Simulation summary

YPt₄Al in #123, no spin by r2SCAN meta-GGA => ΔH_f -1.13 eV per atom